With HSE06, we obtain for the (100) surface of Cu2GeSe2Te in Imm2 (8.1 Å film) a calculated E_g (direct) of 0.530 eV.
With r2SCAN, we obtain for Y3LuAs2SbBi in Pm a D(E) averaged from about 0.4 eV below to about 0.4 eV above E_F of 0.134 states/eV per atom and an alloy formation enthalpy from the P2/m parent compounds Lu4As2SbBi and Y4As2SbBi of 1.558 meV/atom.
Calculations on a neutral Ca vacancy in CaSc2Pd2 in P4/mbm (30-atom cell, from the pure elements) with r2SCAN yield a defect formation enthalpy ΔH_f of 1.0 eV.
With PBEsol, we obtain for Mg2Pd3Zn4(010) in C2/m (film thickness 3.9 Å) a surface energy σ of 1.2 J m-2.
Calculations on the (11-20) surface of AlB3As4 in R3m (3.5 Å film) with PET-MAD-S 1.6 (machine-learned potential) yield a surface energy σ of 0.7 J m-2.
Calculations on a neutral Co-on-Ni antisite in Rb2CoNi2S4 in Fmmm (36-atom cell, from the pure elements) with PBEsol yield a defect formation enthalpy ΔH_f of 0.1 eV.
Calculations on a (010) film of Ti3V2C5 (about 8 Å thick, with Cr for the outermost Ti) with r2SCAN (remark: doubtful) yield a work function φ of 4.4 eV.
Calculations on HMnCl3 in P-1 with HISS (remark: not the ground state) yield a calculated largest E_g near the Fermi energy of 5.510 eV, a calculated HOMO-LUMO gap of 5.510 eV and a highest spin moment of any atom of 4.612 Bohr magnetons.
Calculations on P substituting for S (site 4 of 7) in NbW3S7Te in P3m1 (1 in 21) with HSE06+D3(BJ) yield a substitutional energy of 1.9 eV.
With r2SCAN, we obtain for Mg6SrZn4 in P-6m2 a lattice parameter a of 7.734 Å and a c of 4.493 Å.
Calculations on Hf2MoPd(110) in P4/mmm (film thickness 7.0 Å) with MS1 (remark: doubtful: it includes the strain energy of another functional's geometry) yield a surface energy σ of 2.2 J m-2.
Calculations on Au3Co2Ti3(10-10) in P-62m (film thickness 17.6 Å) with vdW-DF3-opt2 (remark: doubtful: it includes the strain energy of another functional's geometry) yield a surface energy σ of 2.6 J m-2.